DFT results

At the LDA level, Ga substituting for In (site 1 of 2) in InSb in Cmcm (8.33% Ga) (remark: doubtful: the k-mesh, or the interpolation on it, may be too coarse) shows a N(E) within ~0.4 eV of E_F of 0.382 states/eV per atom.

At the LDA level, Al substituting for Sn in MoSn2 in I4/mcm (1 in 16) shows a N(E) within ~0.4 eV of E_F of 0.469 states/eV per atom.

According to HSE06, neutral aluminum on the germanium site (AlGe) in CaAl3Ge in P1 (supercell size: 25 atoms) has a N(E) within ~0.4 eV of E_F of 0.344 states/eV per atom.

According to PBEsol, Ge substituting for Ga in Ti6Ga2P in P-62m (1 in 6) has a N(E) within ~0.4 eV of E_F of 0.883 states/eV per atom.

According to HISS, a neutral W vacancy (site 3 of 8) in W11Mo5 in Pm (32-atom cell) has a N(E) within ~0.4 eV of E_F of 0.339 states/eV per atom.

According to vdW-DF2, V2Ir9Zn in P4/mmm has a N(E) within ~0.4 eV of E_F of 0.788 states/eV per atom.

According to HSE06, Ni5S8 in C2/m has a N(E) within ~0.4 eV of E_F of 0.358 states/eV per atom.

According to r2SCAN+SOC, Zr substituting for Hf in Y2HfN3 in P-3m1 (1 in 4) has a N(E) within ~0.4 eV of E_F of 0.183 states/eV per atom.

At the LDA level, substitutional bromine on the tellurium site (BrTe) in Cu2CdGeSe2Te2 in Fmm2 (site fraction 1/8) shows a N(E) within ~0.4 eV of E_F of 0.285 states/eV per atom.

According to PBEsol, iron pyroborate in P-1 has a N(E) within ~0.4 eV of E_F of 0.205 states/eV per atom, a spin polarization around the Fermi energy of -99.85 % and a largest on-site spin moment of 3.467 Bohr magnetons.

At the r2SCAN level, neutral silicon on the molybdenum site (SiMo) in MoNi2Si2 in P4/mbm (supercell size: 30 atoms) shows a N(E) within ~0.4 eV of E_F of 0.273 states/eV per atom.

At the HSE06 level, substitutional sulfur on the oxygen site (SO) in Zr3NbO in Pm-3m (site fraction 1/8) shows a N(E) within ~0.4 eV of E_F of 0.533 states/eV per atom.